[vdW-DF-C09] rock-salt HfN (#225), Mg at the Hf position, substitution level 1/27 (remark: doubtful: it includes the strain energy of another functional's geometry): ΔE_sub = 1.08 eV
[DFT-PBEsol] Sc3CoPd2 (P4/mmm), Fe substituting for Co, 1 in 4: ΔE_sub = 0.34 eV
[hybrid DFT (HSE06)] monoclinic Fe₅Co₃Pt₈ (#6), Ru at the Fe position (site 3 of 5), substitution level 1/10: ΔE_sub = 1.27 eV
[r2SCAN+SOC] ZrI2Cl (Amm2), S substituting for I (site 2 of 3), 1 in 16 (remark: doubtful: it includes the strain energy of another functional's geometry): ΔE_sub = -0.60 eV
[DFT (r2SCAN)] RhPt2ZnO6 (Cmmm), Pd substituting for Pt, 1 in 6: ΔE_sub = 0.24 eV
[PET-OMat-S (machine-learned potential)] monoclinic Zn₃PBrI₂ (#6), Ge at the P position, substitution level 1/4: ΔE_sub = 1.71 eV
[mBEEF] hexagonal La₃CuSiSe₇ (#173), Br at the Se position (site 2 of 3), substitution level 1/14 (remark: doubtful: it includes the strain energy of another functional's geometry): ΔE_sub = 1.15 eV
[revTPSS] MgPtTe (F-43m), I substituting for Te, 1 in 8 (remark: doubtful: it includes the strain energy of another functional's geometry): ΔE_sub = 1.59 eV
[hybrid DFT (HSE06)] hexagonal TiSe (#187), S at the Se position, substitution level 1/18 (remark: doubtful: it includes the strain energy of another functional's geometry): ΔE_sub = -0.57 eV
[MACE-MPA-0 (machine-learned potential)] monoclinic Ag₂CdSiS₂Se₂ (#5), Mg at the Ag position, substitution level 1/8: ΔE_sub = -1.65 eV
[DFT (LDA)] orthorhombic Sr₃PdP₄ (#71), Na at the Sr position (8-fold site), substitution level 1/12 (remark: doubtful: it includes the strain energy of another functional's geometry): ΔE_sub = 1.96 eV
[OFR2] HfTiN2 (R-3m), C substituting for N, 1 in 14: ΔE_sub = 1.53 eV
[DFT (r2SCAN)] monoclinic NbW₃S₇Se (#8), Sb at the S position (site 4 of 7), substitution level 1/14 (remark: doubtful: it includes the strain energy of another functional's geometry): ΔE_sub = 2.58 eV
[PET-OMat-S (machine-learned potential)] HfPtGe (Pnma), Sn substituting for Ge, 1 in 8: ΔE_sub = 1.05 eV
[r2SCAN+rVV10] triclinic WMo₃Se₃Te₅ (#1), Br at the Te position (site 2 of 5), substitution level 1/10: ΔE_sub = 0.41 eV
[DFT (LDA)] WSTe (P-6m2), As substituting for Te, 1 in 8 (remark: doubtful: it includes the strain energy of another functional's geometry): ΔE_sub = 0.20 eV
[DFT-PBEsol] α-Sr2VO4 (I4/mmm), Lu substituting for Sr, 1 in 10: ΔE_sub = -0.65 eV
[TM] orthorhombic Ti₅Ge₂Si (#69), Bi at the Si position, substitution level 1/4 (remark: doubtful: it includes the strain energy of another functional's geometry): ΔE_sub = 1.08 eV
[DFT (r2SCAN)] trigonal Ga₈N₅P₃ (#156), As at the N position (site 1 of 5), substitution level 1/15: ΔE_sub = 0.40 eV
[SevenNet-l3i5 (machine-learned potential)] hexagonal Ni₃Fe (#194), Mn at the Fe position, substitution level 1/6: ΔE_sub = -0.05 eV
[optB88-vdW] TaSe2 (P-6m2), Pd substituting for Ta (site 1 of 3), 1 in 16 (remark: doubtful: it includes the strain energy of another functional's geometry): ΔE_sub = 1.74 eV
[OFR2] Sc2AsS (R-3m), Mo substituting for Sc, 1 in 14 (remark: doubtful: it includes the strain energy of another functional's geometry): ΔE_sub = 3.78 eV
[DFT-PBEsol] cubic Ti₃Sb (#223), In at the Sb position, substitution level 1/8: ΔE_sub = 1.08 eV
[DFT (r2SCAN)] monoclinic Ba₅Sr₂Ca₅ (#12), K at the Sr position, substitution level 1/6: ΔE_sub = 0.49 eV